First-principles data

[PBEsol] Au2PdIn3Sn6 (space group Cm): average distance from the Pd site to its 8 nearest neighbors = 2.786 Å
[r2SCAN] PdCo2NiSi8 (space group #12): average distance from the Pd site to its 8 nearest neighbors = 2.457 Å
[PBE] RuCoPd2Si8 (space group P2/m): average distance from the Pd site to its 8 nearest neighbors = 2.505 Å
[PBEsol] Co3PdSi8 (space group #12): average distance from the Pd site to its 8 nearest neighbors = 2.457 Å